Calculated properties

sodium sulfide in No. 194, under an applied pressure of 2 GPa by WC -> conduction-band effective mass 0.24 mₑ
ordered Zr0.75Ti0.25O2 in No. 38, under an applied pressure of 4 GPa by LDA (remark: doubtful) -> conduction-band effective mass 1.21 mₑ
silica in No. 1, +2% biaxial strain parallel to (001), zero out-of-plane strain by LDA -> conduction-band effective mass 1.46 mₑ [expt.: SiO2 (amorphous): electron mass 0.5 m_e (film, tunnelling effective mass, thermally grown thin oxide, Fowler-Nordheim tunnelling)]
KF in Fm-3m, at 10 GPa by rSCAN -> conduction-band effective mass 0.52 mₑ